First-principles data

formula & case & method & d$_{min}$(Ni–OH) [Å] & longest Ni–OH bond length [Å] & distance from Ni to the nearest coordinated water oxygen [Å] & longest Ni–OH2 bond length [Å] \\
\hline
aqueous [Ni(OH)$_3$(H$_2$O)$_3$] complex & S = 1/2 state in an octahedral environment & B3LYP-D4/C-PCM with no outer waters & 1.854 & 1.866 & 2.013 & 2.194 \\